Simulation summary

When tetragonal ScCr2Ga4 in I4/mmm is calculated with GGA-PBEsol, the compression modulus is 144 GPa.
When monoclinic HfZrSnS2Te3Se in Cm is calculated with rVV10, the compression modulus is 25 GPa.
When Al3BAs3P in Cm is calculated with GGA-PBEsol, the compression modulus is 86 GPa.
When orthorhombic K2PdSe2 in Cmc21 is calculated with r²SCAN, the compression modulus is 31 GPa.
When tetragonal CoIn5 in I4/mcm is calculated with GGA-PBEsol, the compression modulus is 69 GPa.
When orthorhombic PdAu4Al in Amm2 is calculated with GGA-PBEsol, the compression modulus is 171 GPa.
When trigonal NiSnSb2 in P3m1 is calculated with SevenNet-0 (machine-learned potential) (remark: doubtful: it relaxed to a cell whose proportions differ from the given one's by over 8%), the compression modulus is 50 GPa.
We ran PET-OMat-S (machine-learned potential) on tetragonal CoRu3Ni2Ga6 in I4mm and found that its compression modulus is 172 GPa.
When Mn4Cr3Ru in Pmmm is calculated with r²SCAN (remark: doubtful: the cell is unstable against strain in DFT), the compression modulus is 106 GPa.
We ran r²SCAN on trigonal Mn6CN2 in P-31m (remark: doubtful) and found that its compression modulus is 176 GPa.
We ran PBEsol+D3 on tetragonal Rb2CdF4 in I4/mmm and found that its compression modulus is 47 GPa.
When monoclinic TiTa2Nb6 in C2/m is calculated with PET-MAD-S 1.6 (machine-learned potential), the compression modulus is 118 GPa.